Computed values

Q: What does r2SCAN give for the (311) surface of CaF2 (Fm-3m) (fluorite-type structure, 16.4 Å slab, relaxed in the 1×1 cell, a corrugated cut whose sides interlock by 0.82 Å, with F outermost on both sides, for the F atom 1.51 Å below the outermost atom)?
A: The atomic displacement along the outward surface normal from the bulk-truncated position is -0.03 Å, the in-plane displacement from the bulk position is 0.11 Å, the partial charge from Bader analysis is -0.85 e and the d_min(F-Ca) is 2.272 Å.

Q: What does HSE06 on r²SCAN geometries give for an O atom (bonded to 1 In and 2 Ga; 3.48 Å from the defect) at interstitial H (charge -1; as a hydroxyl; nearest metals Zn at 2.4 Å, Ga at 2.4 Å, Ga at 2.5 Å, In at 2.7 Å and Zn at 2.7 Å) in amorphous InGaZnO₄ quenched at 270 K/ps (remark: such values missed their lab check; a learned potential made the glass; the structure isn't a minimum in HSE06; it may ionize in a larger cell; metals trap two of the electrons, and in HSE06 such forms are almost never as stable as charge +1)?
A: The ¹⁷O quadrupole coupling C_Q (eQV_zz/h) is 5.77 MHz.